First-principles data

| Crystal | Symmetry | Theory | Result |
|---|---|---|---|
| AlB2-type TaB2 | P6/mmm | LDA | electronic density of states near the Fermi level (within about 0.4 eV) 0.328 states/eV per atom |
| SrPtH4 | Immm | r2SCAN-L | calculated min. direct gap 2.224 eV |